hydroxylated (1̄11) surface of monoclinic HfO₂ with 2.3 terminal and 2.3 bridging OH groups per nm², surface Hf atom (bonded to 6 O, and to O of the adsorbate; 1.5 Å below the adsorbate-free surface's top heavy atom) beside the adsorbed product of the step O-HfBr3* + H2O → O-HfBr2(OH)* + HBr (earlier: HfBr4 binds at O-H and loses Br as HBr), at a coverage of 0.76/nm²
functional: PBEsol ΔSCF on r²SCAN+rVV10 geometries
remark: its lab check passed, but had no case like this; its calibration, in a metal, may not carry over; the product may have lower forms; less sure for a transition metal in a compound
E_B(Hf 4f7/2) (adsorbate-free surface E_vac = 0, calibrated to one experimental line): 21.12 eV